First-principles data

| compound | symmetry | system | theory | result |
|---|---|---|---|---|
| orthorhombic Ni3CuO6 | No. 65 | (100) surface plane | DFT (r2SCAN) | specific surface energy 1.48 J/m2 |
| CuPt-ordered AlGaAs2 | - | - | DFT (r2SCAN) | theoretical smallest valence-to-conduction band separation at the same k-point 1.34 eV |
| orthorhombic Al4FeY | No. 51 | - | DFT (r2SCAN) | theoretical band gap 0.00 eV |
| monoclinic AlSb7P8O32 | No. 8 | - | rev-vdW-DF2 | ΔHf -2.03 eV atom⁻¹ |